Calculated properties

With DFT-PBEsol, we obtain for HT-clinoenstatite MgSiO3 a ΔH_f of -2.90 eV/atom. In the lab, MgSiO3 (I) shows a formation enthalpy of -1548.9 kJ/mol (298.15 K, HF solution calorimetry).